First-principles data

When BaIInO6 in P312 is calculated with DFT-r2SCAN, the phonon free energy at 50 K is 66 meV atom⁻¹, the phonon free energy at 100 K is 63 meV atom⁻¹, the phonon free energy at 200 K is 52 meV atom⁻¹, the phonon free energy at 298 K is 33 meV atom⁻¹, the phonon free energy at 600 K is -61 meV atom⁻¹ and the phonon free energy at 1000 K is -240 meV atom⁻¹. We ran DFT-r2SCAN on double perovskite La2NaO6Ta and found that its phonon free energy at 50 K is 56 meV atom⁻¹, its phonon free energy at 100 K is 54 meV atom⁻¹, its phonon free energy at 200 K is 42 meV atom⁻¹, its phonon free energy at 298 K is 22 meV atom⁻¹, its phonon free energy at 600 K is -78 meV atom⁻¹ and its phonon free energy at 1000 K is -267 meV atom⁻¹. We ran r2SCAN+rVV10 on Ba3S6Sc2 in I4/mmm and found that its phonon free energy at 50 K is 32 meV atom⁻¹, its phonon free energy at 100 K is 28 meV atom⁻¹, its phonon free energy at 200 K is 7 meV atom⁻¹, its phonon free energy at 298 K is -24 meV atom⁻¹, its phonon free energy at 600 K is -161 meV atom⁻¹ and its phonon free energy at 1000 K is -401 meV atom⁻¹. We ran r2SCAN+rVV10 on As4BeMgSn2 in I-4 and found that its phonon free energy at 50 K is 37 meV atom⁻¹, its phonon free energy at 100 K is 33 meV atom⁻¹, its phonon free energy at 200 K is 15 meV atom⁻¹, its phonon free energy at 298 K is -13 meV atom⁻¹, its phonon free energy at 600 K is -141 meV atom⁻¹ and its phonon free energy at 1000 K is -369 meV atom⁻¹. When GaHo3O6 in Cmc2_1 is calculated with DFT-r2SCAN, the phonon free energy at 50 K is 61 meV atom⁻¹, the phonon free energy at 100 K is 59 meV atom⁻¹, the phonon free energy at 200 K is 49 meV atom⁻¹, the phonon free energy at 298 K is 31 meV atom⁻¹, the phonon free energy at 600 K is -61 meV atom⁻¹ and the phonon free energy at 1000 K is -239 meV atom⁻¹. When BaP in Pbca is calculated with r2SCAN+rVV10, the phonon free energy at 50 K is 27 meV atom⁻¹, the phonon free energy at 100 K is 21 meV atom⁻¹, the phonon free energy at 200 K is -3 meV atom⁻¹, the phonon free energy at 298 K is -38 meV atom⁻¹, the phonon free energy at 600 K is -189 meV atom⁻¹ and the phonon free energy at 1000 K is -449 meV atom⁻¹. We ran r2SCAN+rVV10 on chalcopyrite MgSb2Sn and found that its phonon free energy at 50 K is 25 meV atom⁻¹, its phonon free energy at 100 K is 19 meV atom⁻¹, its phonon free energy at 200 K is -7 meV atom⁻¹, its phonon free energy at 298 K is -43 meV atom⁻¹, its phonon free energy at 600 K is -199 meV atom⁻¹ and its phonon free energy at 1000 K is -464 meV atom⁻¹. When RbAuTe in Pmma is calculated with r2SCAN+rVV10, the phonon free energy at 50 K is 12 meV atom⁻¹, the phonon free energy at 100 K is 1 meV atom⁻¹, the phonon free energy at 200 K is -36 meV atom⁻¹, the phonon free energy at 298 K is -85 meV atom⁻¹, the phonon free energy at 600 K is -280 meV atom⁻¹ and the phonon free energy at 1000 K is -600 meV atom⁻¹. When Bi3ClO4 in C2/c is calculated with DFT-r2SCAN, the phonon free energy at 50 K is 44 meV atom⁻¹, the phonon free energy at 100 K is 39 meV atom⁻¹, the phonon free energy at 200 K is 20 meV atom⁻¹, the phonon free energy at 298 K is -9 meV atom⁻¹, the phonon free energy at 600 K is -136 meV atom⁻¹ and the phonon free energy at 1000 K is -362 meV atom⁻¹. We ran DFT-r2SCAN on ordered Mg0.75Zn0.25O in Pmmm and found that its phonon free energy at 50 K is 68 meV atom⁻¹, its phonon free energy at 100 K is 68 meV atom⁻¹, its phonon free energy at 200 K is 62 meV atom⁻¹, its phonon free energy at 298 K is 49 meV atom⁻¹, its phonon free energy at 600 K is -26 meV atom⁻¹ and its phonon free energy at 1000 K is -181 meV atom⁻¹. We ran DFT-r2SCAN on Ba5Cl2O9Ru2 in P6_3/mmc and found that its phonon free energy at 50 K is 47 meV atom⁻¹, its phonon free energy at 100 K is 44 meV atom⁻¹, its phonon free energy at 200 K is 27 meV atom⁻¹, its phonon free energy at 298 K is 2 meV atom⁻¹, its phonon free energy at 600 K is -117 meV atom⁻¹ and its phonon free energy at 1000 K is -330 meV atom⁻¹. When CuMg5O6 in C2/m is calculated with DFT-r2SCAN, the phonon free energy at 50 K is 70 meV atom⁻¹, the phonon free energy at 100 K is 70 meV atom⁻¹, the phonon free energy at 200 K is 64 meV atom⁻¹, the phonon free energy at 298 K is 52 meV atom⁻¹, the phonon free energy at 600 K is -20 meV atom⁻¹ and the phonon free energy at 1000 K is -172 meV atom⁻¹. We ran r2SCAN+rVV10 on F7In3Zr in P1 and found that its phonon free energy at 50 K is 34 meV atom⁻¹, its phonon free energy at 100 K is 28 meV atom⁻¹, its phonon free energy at 200 K is 5 meV atom⁻¹, its phonon free energy at 298 K is -28 meV atom⁻¹, its phonon free energy at 600 K is -172 meV atom⁻¹ and its phonon free energy at 1000 K is -420 meV atom⁻¹. When AgO3V in P2_1/m is calculated with DFT-r2SCAN, the phonon free energy at 50 K is 63 meV atom⁻¹, the phonon free energy at 100 K is 60 meV atom⁻¹, the phonon free energy at 200 K is 46 meV atom⁻¹, the phonon free energy at 298 K is 24 meV atom⁻¹, the phonon free energy at 600 K is -80 meV atom⁻¹ and the phonon free energy at 1000 K is -272 meV atom⁻¹. We ran r2SCAN+U on GaCr(BO3)2 in R-3 and found that its phonon free energy at 50 K is 106 meV atom⁻¹, its phonon free energy at 100 K is 106 meV atom⁻¹, its phonon free energy at 200 K is 101 meV atom⁻¹, its phonon free energy at 298 K is 92 meV atom⁻¹, its phonon free energy at 600 K is 35 meV atom⁻¹ and its phonon free energy at 1000 K is -90 meV atom⁻¹. We ran r2SCAN+U on FeNbF6 in P-1 and found that its phonon free energy at 50 K is 48 meV atom⁻¹, its phonon free energy at 100 K is 45 meV atom⁻¹, its phonon free energy at 200 K is 31 meV atom⁻¹, its phonon free energy at 298 K is 8 meV atom⁻¹, its phonon free energy at 600 K is -103 meV atom⁻¹ and its phonon free energy at 1000 K is -308 meV atom⁻¹. We ran r2SCAN+rVV10 on ordered BaSe1.5S0.5 in P1 and found that its phonon free energy at 50 K is 21 meV atom⁻¹, its phonon free energy at 100 K is 14 meV atom⁻¹, its phonon free energy at 200 K is -14 meV atom⁻¹, its phonon free energy at 298 K is -53 meV atom⁻¹, its phonon free energy at 600 K is -217 meV atom⁻¹ and its phonon free energy at 1000 K is -495 meV atom⁻¹. We ran DFT-r2SCAN on Mo9Se11 in P6_3/m and found that its phonon free energy at 50 K is 31 meV atom⁻¹, its phonon free energy at 100 K is 27 meV atom⁻¹, its phonon free energy at 200 K is 8 meV atom⁻¹, its phonon free energy at 298 K is -22 meV atom⁻¹, its phonon free energy at 600 K is -157 meV atom⁻¹ and its phonon free energy at 1000 K is -395 meV atom⁻¹. We ran r2SCAN+rVV10 on AlBaInTe4 in P4/nbm and found that its phonon free energy at 50 K is 21 meV atom⁻¹, its phonon free energy at 100 K is 13 meV atom⁻¹, its phonon free energy at 200 K is -16 meV atom⁻¹, its phonon free energy at 298 K is -57 meV atom⁻¹, its phonon free energy at 600 K is -225 meV atom⁻¹ and its phonon free energy at 1000 K is -508 meV atom⁻¹. When InO12P3Zr2 in R-3c is calculated with DFT-r2SCAN, the phonon free energy at 50 K is 86 meV atom⁻¹, the phonon free energy at 100 K is 83 meV atom⁻¹, the phonon free energy at 200 K is 72 meV atom⁻¹, the phonon free energy at 298 K is 55 meV atom⁻¹, the phonon free energy at 600 K is -31 meV atom⁻¹ and the phonon free energy at 1000 K is -197 meV atom⁻¹. We ran r2SCAN+rVV10 on Cs3Lu2Cl9 in R-3c and found that its phonon free energy at 50 K is 22 meV atom⁻¹, its phonon free energy at 100 K is 15 meV atom⁻¹, its phonon free energy at 200 K is -13 meV atom⁻¹, its phonon free energy at 298 K is -52 meV atom⁻¹, its phonon free energy at 600 K is -217 meV atom⁻¹ and its phonon free energy at 1000 K is -494 meV atom⁻¹. When ZrNiP2 in P4/nmm is calculated with DFT-r2SCAN, the phonon free energy at 50 K is 43 meV atom⁻¹, the phonon free energy at 100 K is 41 meV atom⁻¹, the phonon free energy at 200 K is 29 meV atom⁻¹, the phonon free energy at 298 K is 7 meV atom⁻¹, the phonon free energy at 600 K is -102 meV atom⁻¹ and the phonon free energy at 1000 K is -304 meV atom⁻¹. When open-framework Si (Si24) in Cmcm is calculated with DFT-r2SCAN, the phonon free energy at 50 K is 61 meV atom⁻¹, the phonon free energy at 100 K is 60 meV atom⁻¹, the phonon free energy at 200 K is 52 meV atom⁻¹, the phonon free energy at 298 K is 36 meV atom⁻¹, the phonon free energy at 600 K is -50 meV atom⁻¹ and the phonon free energy at 1000 K is -221 meV atom⁻¹. We ran DFT-r2SCAN on K2MoO9P2 in C2/c and found that its phonon free energy at 50 K is 83 meV atom⁻¹, its phonon free energy at 100 K is 80 meV atom⁻¹, its phonon free energy at 200 K is 70 meV atom⁻¹, its phonon free energy at 298 K is 52 meV atom⁻¹, its phonon free energy at 600 K is -35 meV atom⁻¹ and its phonon free energy at 1000 K is -203 meV atom⁻¹. When ordered GaSb0.25As0.75 in P-43m is calculated with r2SCAN+rVV10, the phonon free energy at 50 K is 31 meV atom⁻¹, the phonon free energy at 100 K is 27 meV atom⁻¹, the phonon free energy at 200 K is 8 meV atom⁻¹, the phonon free energy at 298 K is -22 meV atom⁻¹, the phonon free energy at 600 K is -156 meV atom⁻¹ and the phonon free energy at 1000 K is -394 meV atom⁻¹. When Ba3ClInS4 in I4/mcm is calculated with r2SCAN+rVV10, the phonon free energy at 50 K is 26 meV atom⁻¹, the phonon free energy at 100 K is 21 meV atom⁻¹, the phonon free energy at 200 K is -3 meV atom⁻¹, the phonon free energy at 298 K is -39 meV atom⁻¹, the phonon free energy at 600 K is -190 meV atom⁻¹ and the phonon free energy at 1000 K is -449 meV atom⁻¹. When HfMn2O8W in Cmmm is calculated with r2SCAN+U, the phonon free energy at 50 K is 70 meV atom⁻¹, the phonon free energy at 100 K is 68 meV atom⁻¹, the phonon free energy at 200 K is 60 meV atom⁻¹, the phonon free energy at 298 K is 44 meV atom⁻¹, the phonon free energy at 600 K is -39 meV atom⁻¹ and the phonon free energy at 1000 K is -205 meV atom⁻¹. When CaGe3 in I4/mmm is calculated with DFT-r2SCAN, the phonon free energy at 50 K is 23 meV atom⁻¹, the phonon free energy at 100 K is 18 meV atom⁻¹, the phonon free energy at 200 K is -5 meV atom⁻¹, the phonon free energy at 298 K is -41 meV atom⁻¹, the phonon free energy at 600 K is -193 meV atom⁻¹ and the phonon free energy at 1000 K is -454 meV atom⁻¹. We ran r2SCAN+U on ilmenite-type MnO3V in P-1 and found that its phonon free energy at 50 K is 67 meV atom⁻¹, its phonon free energy at 100 K is 66 meV atom⁻¹, its phonon free energy at 200 K is 58 meV atom⁻¹, its phonon free energy at 298 K is 43 meV atom⁻¹, its phonon free energy at 600 K is -39 meV atom⁻¹ and its phonon free energy at 1000 K is -202 meV atom⁻¹. When F6K2Th in P-62m is calculated with DFT-r2SCAN, the phonon free energy at 50 K is 40 meV atom⁻¹, the phonon free energy at 100 K is 37 meV atom⁻¹, the phonon free energy at 200 K is 22 meV atom⁻¹, the phonon free energy at 298 K is -4 meV atom⁻¹, the phonon free energy at 600 K is -122 meV atom⁻¹ and the phonon free energy at 1000 K is -338 meV atom⁻¹. We ran DFT-r2SCAN on Zr4Pd2N in Fd-3m and found that its phonon free energy at 50 K is 34 meV atom⁻¹, its phonon free energy at 100 K is 31 meV atom⁻¹, its phonon free energy at 200 K is 12 meV atom⁻¹, its phonon free energy at 298 K is -16 meV atom⁻¹, its phonon free energy at 600 K is -147 meV atom⁻¹ and its phonon free energy at 1000 K is -379 meV atom⁻¹. When AgBaLaSSe2 in Cmcm is calculated with r2SCAN+rVV10, the phonon free energy at 50 K is 22 meV atom⁻¹, the phonon free energy at 100 K is 16 meV atom⁻¹, the phonon free energy at 200 K is -10 meV atom⁻¹, the phonon free energy at 298 K is -47 meV atom⁻¹, the phonon free energy at 600 K is -205 meV atom⁻¹ and the phonon free energy at 1000 K is -474 meV atom⁻¹.